DFT results

Task: estimate the r²SCAN+SOC result for Zr$_3$Ti$_3$GaSb$_2$ (P$\bar{6}$2m) (remark: doubtful: it includes the strain energy of another functional's geometry).
Answer: energy of formation -0.7 eV/atom

Task: estimate the PBEsol0 result for RbK2LaBr6 (R3).
Answer: calculated widest gap near the Fermi level 6.510 eV and calculated gap between filled and empty levels 6.510 eV

Q: What does GW (G0W0@HSE06) give for Na$_2$ScAgF$_6$ (R3)?
A: The calculated widest gap near the Fermi level is 7.411 eV and the calculated gap between filled and empty levels is 7.411 eV.

Q: What does vdW-DF3-opt1 give for an Au dopant on a Nb site in niobium gallium carbide MAX phase (P6$_3$/mmc) (6.25% Au)?
A: The density of states within about 0.4 eV of the Fermi level is 0.423 states/eV per atom.